## CoPt$_3$Ni$_3$ in Imm2, #44
r2SCAN-L results
total magnetic moment per atom: 0.73 Bohr magnetons per atom

## MgMnRu4Ga2 in P4/mmm, at 2.5 GPa
PBEsol results
total magnetic moment per atom: 0.25 Bohr magnetons per atom

## wolframite-type nickel tungsten oxide, P = 8 GPa
PBEsol+SOC results
total magnetic moment per atom: 0.33 Bohr magnetons per atom

## diiron triselenide in R$\bar{3}$, #148, ferromagnetic
HSE06 results
total magnetic moment per atom: 0.62 Bohr magnetons per atom

## Cs$_4$CrGeBr$_{12}$ in R$\bar{3}$m, #166, +3% axial strain along [0001] at fixed cross-section
PBEsol results
total magnetic moment per atom: 0.12 Bohr magnetons per atom

## TiMnO$_4$ in P2$_1$/c, #14
r2SCANh results
total magnetic moment per atom: 0.00 Bohr magnetons per atom

## NbRh$_2$Fe in P4/mmm, #123
HSE06 results
total magnetic moment per atom: 0.91 Bohr magnetons per atom

## Tl$_4$MoS$_4$ in P$\bar{4}$3m, #215
r2SCAN results
remark: doubtful
total magnetic moment per atom: 0.22 Bohr magnetons per atom

## corundum-type V2O3 in R-3c, +3% uniaxial strain along [11-20]
TM results
total magnetic moment per atom: 0.80 Bohr magnetons per atom

## Li$_3$CeSb$_2$ in P$\bar{3}$m1, #164, +2.4% shear deformation between [11$\bar{2}$0] and [1$\bar{1}$00]
B1WC results
total magnetic moment per atom: 0.17 Bohr magnetons per atom

## Pd$_2$MnGa in Fm$\bar{3}$m, #225, P = 20 GPa
WC results
total magnetic moment per atom: 1.01 Bohr magnetons per atom

## CrRh$_3$ in Pm$\bar{3}$m, #221, +2% biaxial strain in (001), no Poisson relaxation
LDA results
total magnetic moment per atom: 0.28 Bohr magnetons per atom